Simulation summary

formula  space group  case  measured  method  remark  result
FeCo  P$\bar{6}$m2, No. 187  -  FeCo (Pm-3m): saturation moment per atom 2.4 μB (nearly complete atomic order)  r2SCAN  -  magnetic moment 2.30 μB per atom
gallium(II) sulfide  -  Te$_\text{S}$ in a sheet, substitution level 1/18  -  HSE06  doubtful  ionization energy 6.53 eV
ZrHfGe$_2$O$_8$  I$\bar{4}$m2, No. 119  -  -  PBEsol  -  lattice constant a 6.677 Å; lattice constant c 6.253 Å; density 6.468 g/cm³; mean distance to the nearest neighbour 1.811 Å; mean distance from Ge to its 4 nearest neighbours 1.750 Å
Cu$_2$SrO$_2$  Fddd, No. 70  Ag$_\text{Sr}$, substitution level 1/6  -  PBE  -  largest spin moment on one atom 0.088 μB
Al$_3$Ga$_2$InN$_6$  P3m1, No. 156  neutral v$_\text{Al}$ (site 2 of 3), 36-atom simulation cell  -  r2SCAN+rVV10  doubtful: the moment doesn't fit the electron count, so bands are partly filled on this k-mesh  net spin moment of the cell 2.75 μB; largest spin moment on one atom 0.494 μB
AgInS2  Pna21  (010) surface, 8.2 Å film  -  SCAN  -  electron affinity 4.50 eV
TiHfCl$_8$  P2, No. 3  I$_\text{Cl}$ (site 4 of 4), substitution level 1/24  -  PBE+D3(BJ)  -  lattice constant a 6.124 Å; lattice constant b 7.379 Å; lattice constant c 6.323 Å; mean distance from the doped site to its 2 nearest neighbours 2.852 Å; change in volume per atom 2.910 %
MnBi2Te4  -  neutral Te vacancy (next to 3 Mn) in a sheet, 28-atom cell  -  PBEsol  doubtful: the moment doesn't fit the electron count, so bands are partly filled on this k-mesh  net spin moment of the cell 19.56 μB; largest spin moment on one atom 4.021 μB